Calculated properties

Rh-on-Rh(111) thermal ALD with Rh[MeC(NMe)2](CO)2 and HCHO half-cycles, doses: 10 Pa for 2 s then 100 Pa for 10 s, with 5 s purges, Me-amd: N,N'-dimethylacetamidinate
functional: a mean-field microkinetic model on RPBE//rev-vdW-DF2 (worse than guessing on published processes)
remark: this model missed its lab check; the model has no sink for the precursor's carbon, so any that stays limits growth; self-limited growth; growth that counts as self-limited may still rise with the dose
net Rh atom uptake per ALD cycle at 200 °C: 6.2 atoms/nm²

thermal ALD of RhSi on Si-terminated MnP-type RhSi(011) (axes b < a < c) from [RhCl(PF3)2]2, then SiH2I2, doses: 10 Pa for 2 s then 100 Pa for 10 s, with 5 s purges
functional: a mean-field microkinetic model on RPBE//rev-vdW-DF2 (worse than guessing on published processes)
remark: this model missed its lab check; growth from the precursor alone may be false; some by-products' volatility is assumed; saturation is unsure, as dense layers rebuild the surface; no growth of RhSi; that may be false, as this functional puts deposition too far uphill
net Rh atom uptake per ALD cycle at 100 °C: 0.00 atoms/nm²
net Si atom uptake per ALD cycle at 100 °C: 0.00 atoms/nm²